Calculated properties

At the r2SCAN-D4//ωB97X-D3(BJ) level, dissociative electron attachment to gas-phase AlCl3(PH3) giving AlCl2(PH3)⁻ (a weakly bound complex of fragments) + Cl (remark: not checked against measurements) shows a thermochemical threshold at 0 K of 3.43 eV.
At the r2SCAN-D4//ωB97X-D3(BJ) level, the gas-phase dissociative ionization e⁻ + Se(NEtMe)(OH) → Se(NEtMe) + OH⁺ + 2 e⁻ (remark: not checked against measurements) shows a thermochemical threshold at 0 K of 15.45 eV.
At the ωB97M-V//ωB97X-D3(BJ) level, the gas-phase dissociative electron attachment e⁻ + MgH(NEtMe) → MgH⁻ + NEtMe (remark: not checked against measurements) shows a thermochemical threshold at 0 K of 2.17 eV.
At the CCSD(T)//ωB97X-D3(BJ) level, the gas-phase dissociative electron attachment e⁻ + AsH(NMe2) → AsH + NMe2⁻ (remark: not checked against measurements) shows a thermochemical threshold at 0 K of 1.81 eV.
At the B2GP-PLYP-D3(BJ)//ωB97X-D3(BJ) level, the gas-phase dissociative ionization e⁻ + MeSO3H → CH3SO2 + OH⁺ + 2 e⁻ (parent molecule: methanesulfonic acid) (remark: not checked against measurements) shows a thermochemical threshold at 0 K of 16.58 eV.
According to CCSD(T)//ωB97X-D3(BJ), the dipolar dissociation (DD) channel e⁻ + HfCl4 → Cl⁻ + [HfCl3]⁺ + e⁻ (gas phase) (remark: not checked against measurements) has a thermochemical threshold at 0 K of 9.47 eV.
At the CCSD(T)//ωB97X-D3(BJ) level, the gas-phase ion-pair formation e⁻ + BH(OEt) → B(OEt)⁺ + H⁻ + e⁻ (remark: not checked against measurements) shows a thermochemical threshold at 0 K of 10.40 eV.
According to PBE0-D3(BJ)//ωB97X-D3(BJ), the gas-phase electron-impact dissociative ionization ZnCl(NC4H8) + e⁻ → Cl⁺ + Zn(NC4H8) + 2e⁻ (ligand: pyrrolidino) (remark: not checked against measurements) has a thermochemical threshold at 0 K of 17.49 eV.